First-principles data

According to hybrid DFT (HSE06), amorphous As27Ge18Se28.1Te26.9 (remark: a learned potential made the glass) has a computed electronic band gap ignoring tail states of 1.67 eV.
At the hybrid DFT (HSE06) level, GeAsS glass (atomic ratio Ge:As:S = 25:20:55) (remark: a learned potential made the glass) shows a computed electronic band gap ignoring tail states of 2.58 eV.
At the hybrid DFT (HSE06) level, GeSiAsTe glass (atomic ratio Ge:Si:As:Te = 18:10:27:45) (remark: a learned potential made the glass) shows a computed electronic band gap ignoring tail states of 1.35 eV.
At the hybrid DFT (HSE06) level, GeS glass (atomic ratio Ge:S = 29:71) (remark: a learned potential made the glass) shows a computed electronic band gap ignoring tail states of 3.09 eV.
At the hybrid DFT (HSE06) level, GeAsSbS glass (atomic ratio Ge:As:Sb:S = 32:14:14:40) (remark: a learned potential made the glass) shows a computed electronic band gap ignoring tail states of 1.82 eV.
At the hybrid DFT (HSE06) level, Ge2AsS2 glass (remark: a learned potential made the glass) shows a computed electronic band gap ignoring tail states of 1.90 eV.
According to hybrid DFT (HSE06), amorphous As27Ge18Si10S45 (remark: a learned potential made the glass) has a computed electronic band gap ignoring tail states of 2.30 eV.
According to hybrid DFT (HSE06), GeTe glass (atomic ratio Ge:Te = 26:74) (remark: a learned potential made the glass) has a computed electronic band gap ignoring tail states of 1.29 eV.
At the hybrid DFT (HSE06) level, SiAsS glass (atomic ratio Si:As:S = 20:15:65) (remark: a learned potential made the glass) shows a computed electronic band gap ignoring tail states of 3.44 eV.
At the r2SCAN+D3 level, amorphous Ge19Sb14S67 (remark: a learned potential made the glass) shows a computed electronic band gap ignoring tail states of 2.16 eV.
According to hybrid DFT (HSE06), GaGeAsS glass (atomic ratio Ga:Ge:As:S = 11:18:27:44) (remark: a learned potential made the glass) has a computed electronic band gap ignoring tail states of 2.23 eV.
At the hybrid DFT (HSE06) level, amorphous As40Sb20Se40 (remark: a learned potential made the glass) shows a computed electronic band gap ignoring tail states of 1.81 eV.